{"compound": "Mg₂STe", "space_group": "R3m", "method": "DFT (PBEsol)", "a [angstrom]": 4.256, "unit-cell parameter c [angstrom]": 21.07, "density [g/cm³]": 3.139, "average distance from each atom to its closest neighbor [angstrom]": 2.535, "average distance between Te and its 4 nearest neighbours [angstrom]": 2.731}